pristine TiN(100), reaction [C2H6N]* + Ru(cymene)(chd) → [C2H6N]Ru(cymene)* + chd (Ru(cymene)(chd) = (1,3-cyclohexadiene)(p-cymene)ruthenium) at a full inhibitor layer of bis(dimethylamino)dimethylsilane (bound by SiMe2(NMe2)2 → SiC4H12N* + C2H6N*; 1.1 per nm²), 10 Pa gas pressure, 1.78 nm² cell by transition-state theory on rev-vdW-DF2//r2SCAN+rVV10 (remark: not checked against measurements; from a constrained structure, not a true saddle; with estimated vibrations) -> log10 of the rate constant of the reaction from the adsorbed state in s⁻¹ (250 °C) -14.8
bare RuO2(110) vs. amorphous SiO2 (4.1 OH nm⁻²), initial uptake of HfCl4 with no inhibitor, P_prec = 10 Pa by transition-state theory on rev-vdW-DF2//r2SCAN+rVV10 (no better than guessing on published processes) (remark: this method missed its lab check on sticking probabilities; first steps on ideal surfaces, not a film's selectivity; one patch of a glass that a learned potential made; the slab has a lower form; this approach missed its lab check on selectivity; uptake on RuO2(110) may be too high) -> log10 of the uptake rate on RuO2(110) over that on SiO2 (150 °C) 0.1, log10 of the uptake rate on RuO2(110) over that on SiO2 (250 °C) 0.4, log10 of the uptake rate on RuO2(110) over that on SiO2 (350 °C) 1.0
amorphous SiO2 with 4.1 OH per nm², trimethylgallium adsorbed on a full inhibitor layer of (dimethylamino)trimethylsilane (bound by SiMe3(NMe2) + H* → SiC3H9* + C2H7N; 2.8 per nm²), 1.45 nm² cell by ωB97M-V//r2SCAN+rVV10 (remark: not checked against measurements; one patch of a glass that a learned potential made; the slab has a lower form) -> molecular adsorption energy (negative if bound) -0.62 eV
non-crystalline Si3N4 with 4.3 surface NH2 and 4.3 surface NH per square nanometer, reaction [C9H21NO3Si]H* + Hf(NMe2)4 → [C9H21NO3Si]Hf(NMe2)3* + HNMe2 (Hf(NMe2)4 = tetrakis(dimethylamido)hafnium) at a full inhibitor layer of (3-aminopropyl)triethoxysilane (bound by APTES → SiC9H22NO3* + H*; 1.7 per nm²), less one molecule per cell,, 10 Pa gas pressure, 1.16 nm² cell by transition-state theory on optB88-vdW//r2SCAN+rVV10 (remark: not checked against measurements; its edge-sharing tetrahedra may be unusually reactive; one patch of a glass that a learned potential made; the slab has a lower form; with estimated vibrations) -> log10 of the rate constant of the reaction from the adsorbed state in s⁻¹ (250 °C) -1.6
O-precovered Mo(110) (θ = 0.5 ML, threefold hollows, 2×1 structure), reaction MoO2Cl2 → MoOCl2* + O*, cell footprint 1.12 nm² by RPBE//r2SCAN+rVV10 (remark: not checked against measurements) -> reaction energy (from the separated reactants to the adsorbed products) -0.44 eV
bare Ru(0001), inhibitor layer of (tert-butyl)(dimethylamino)dimethylsilane (bound by SiMe2(tBu)(NMe2) → SiC8H20N* + ½ H2), 1.57 nm² cell by RPBE//r2SCAN+rVV10 (remark: r2SCAN+rVV10 missed its lab check on layers' densities and losses) -> saturation coverage (until sites run out or further molecules gain over 1.1 eV less than the first) 1.9 molecules per nm²
Cu(111) (clean surface), reaction Ru(tmm)(CO)3 → Ru(tmm)(CO)2* + CO* (Ru(tmm)(CO)3 = tricarbonyl(trimethylenemethane)ruthenium) at a full inhibitor layer of p-toluidine (bound by toluidine → C7H8N* + ½ H2; 4.0 per nm²), less one molecule per cell,, cell footprint 1.48 nm² by r2SCAN+rVV10 (remark: not checked against measurements; the inhibitors move aside, over an unknown barrier) -> reaction energy (from the separated reactants to the adsorbed products) -0.79 eV
amorphous HfO2 with 6.7 OH per nm², HfCl4 adsorbed on a full inhibitor layer of octylphosphonic acid (bound by OctPO3H2 + OH* → PC8H17O3* + H* + H2O; 5.0 per nm²), 1.19 nm² cell by r2SCAN+rVV10 (remark: not checked against measurements; one patch of a glass that a learned potential made; the reference layer relaxed to a lower form) -> molecular adsorption energy (negative if bound) -0.37 eV
wurtzite CoO(0001) with 5.7 bridging OH per nm² (a model of cobalt's native oxide), carrying the product of MoO2Cl2 → MoO2Cl* + Cl*, reaction MoO2Cl* + H2 → MoHO2* + HCl, 10 Pa gas pressure, 1.40 nm² cell by transition-state theory on HSE06-D3(BJ)//r2SCAN+rVV10 (remark: not checked against measurements) -> log10 of the net rate per site in s⁻¹, ignoring competing reactions (150 °C) -11.9, log10 of the net rate per site in s⁻¹, ignoring competing reactions (250 °C) -9.2, log10 of the net rate per site in s⁻¹, ignoring competing reactions (350 °C) -7.3, log10 of the net rate per site in s⁻¹, ignoring competing reactions (450 °C) -6.0
bare cubic TaN(100), distorted, reaction pyridine → C5H4N* + H* (by C-H scission, with the H going to the surface's N), 1.54 nm² cell, gas at 10 Pa by transition-state theory on rev-vdW-DF2//r2SCAN+rVV10 (remark: this method missed its lab check on sticking probabilities; a structure isn't fully relaxed; its electronic state is in doubt; the ideal slab's distortion is peculiar to this cell; with estimated vibrations) -> log10 of the rate constant of the reaction from the adsorbed state in s⁻¹ (250 °C) -2.0
bare Co(0001), tricarbonyl(trimethylenemethane)ruthenium adsorbed on a full inhibitor layer of butanal (bound by butanal → C4H7O* + ½ H2; 6.1 per nm²), less one molecule per cell,, 1.47 nm² cell, gas at 10 Pa by transition-state theory on rev-vdW-DF2//r2SCAN+rVV10 (remark: not checked against measurements; the reference layer relaxed to a lower form; with estimated vibrations) -> log10 of the equilibrium fractional coverage by the intact molecule, ignoring reactions (250 °C) -11.4
bare NiSi(010), in the setting Pnma, whose b is the shortest axis, reaction [C6H5N]H* + Hf(NMe2)4 → [C6H5N]Hf(NMe2)3* + HNMe2 (Hf(NMe2)4 = tetrakis(dimethylamido)hafnium) at a full inhibitor layer of aniline (bound by aniline → C6H6N* + H*; 2.7 per nm²), 1.13 nm² cell, gas at 10 Pa by transition-state theory on optB88-vdW//r2SCAN+rVV10 (remark: not checked against measurements; an unconfirmed saddle; other bonds change too; the slab has a lower form; with estimated vibrations) -> Arrhenius activation energy of the reaction from the adsorbed state (250 °C) 1.35 eV, log10 of the rate constant of the reaction from the adsorbed state in s⁻¹ (250 °C) -4.7, log10 of the reverse rate constant in s⁻¹ (250 °C) 4.0, log10 of the reaction probability per collision (250 °C) -12.2